Simulation summary

Nb₂Hf₂N₃ in R3̄m, spin polarization neglected by r²SCAN → D_calc 11.06 g/cc, cohesive energy 7.17 eV per atom, electronic DOS g(E_F) 0.26 per eV per atom
Hf5Re2 in P63/mmc by r²SCAN → magnetic moment 0.00 μB/atom
HoNiAl2 in Cmcm by r²SCAN → average volume per atom 17.4 Å³/atom
BeSiO₃ in Aem2 by a fit to the RPA's screening (on r2SCAN's bands) → reciprocal screening length 1.44 Å⁻¹